Computed values

Crystal; Case; Method; Spontaneous polarization Ps (half the switched charge along c) [μC/cm²]
wurtzite AlN with oxygen substituted on 6.25% of anion sites and a compensating cation-vacancy concentration of 2.08% of cation sites; (0001) film at 0% biaxial strain, Al47N45O3 cell, uniform polarization reversal through the layered hexagonal structure; PBEsol; 129.5
wurtzite ZnO with Y on 8.33% of the cation sites and compensating vacancies on 4.17% of the cation sites; stress-free, one quasi-random Zn42Y4O48 cell, uniform polarization reversal through the layered hexagonal structure; r²SCAN; 84.8